Simulation summary

LDA predicts that a sheet of V3GeSe8 (+1.2% biaxial strain in its plane) (remark: doubtful) has a near-Fermi-level density of states (DOS, window half-width ≈ 0.2 eV) of 0.505 states/eV per atom.
RPBE predicts that tetragonal Ag₂Al₃Ni in P4/mmm (biaxially strained by -0.75% in the (001) plane) has a near-Fermi-level density of states (DOS, window half-width ≈ 0.2 eV) of 0.297 states/eV per atom.
PBE predicts that AuCu3-type ScIn3 in Pm-3m has a near-Fermi-level density of states (DOS, window half-width ≈ 0.2 eV) of 0.524 states/eV per atom, a Voigt–Reuss–Hill shear modulus of 21.90 GPa, a Young's modulus (Voigt–Reuss–Hill average) of 58.08 GPa, an elastic constant C11 of 86.76 GPa, an elastic constant C12 of 40.12 GPa and an elastic constant C44 of 21.00 GPa.
LDA predicts that tetragonal As₂Li₅NTi in P4/mmm has a near-Fermi-level density of states (DOS, window half-width ≈ 0.2 eV) of 0.160 states/eV per atom.
LDA gives trigonal CdCuSSe in P3m1 (under an applied pressure of 4 GPa) a near-Fermi-level density of states (DOS, window half-width ≈ 0.2 eV) of 0.573 states/eV per atom and a ⟨vF⟩ of 3.768 10⁵ m/s.
PBE predicts that rocksalt InSe in Fm3̄m (under an applied pressure of 1 GPa) has a near-Fermi-level density of states (DOS, window half-width ≈ 0.2 eV) of 0.506 states/eV per atom.
PBE predicts that monoclinic Ge₄NiPdPt₂ in Pm (uniaxial [001] strain of -1.5%) has a near-Fermi-level density of states (DOS, window half-width ≈ 0.2 eV) of 0.296 states/eV per atom, an elastic strain energy of 1.325 meV/atom and a σ (uniaxial, tension positive) of -1.750 GPa.
LDA gives W3Mo3B2P2 in Amm2 (+2% biaxial strain in the (001) plane) a near-Fermi-level density of states (DOS, window half-width ≈ 0.2 eV) of 0.537 states/eV per atom, an elastic strain energy of 13.39 meV/atom and a direction-averaged in-plane stress σip (positive for tension) of 8.652 GPa.